Calculated properties

DFT (PBEsol) predicts that cubic LaAgCu$_4$ [F-43m, No. 216] has a volume of 15.5 Å³ per atom.

PET-OMat-S (machine-learned potential) gives cubic AgCuSb [F-43m, No. 216] a volume of 20.0 Å³ per atom.